Formula & System & Method & Remark & R_C–Si (product, shorter of two bonds formed) [Å] & Interatomic distance of the longer of the two new C-Si bonds after the reaction [Å] \\
\hline
clean Si(001)-(2×1) terraces separated by rebonded SB steps & reaction C2H2(g) → C2H2* (addition to dangling bonds; one C atom bonds to each site) at two neighbouring rebonded atoms at a step's foot (bare Si and bare Si), 4.73 nm² slab cell & r²SCAN+rVV10 & a structure isn't fully relaxed; the steps were kept buckled, though a level form with spins is lower in some methods & 1.91 & 1.92 \\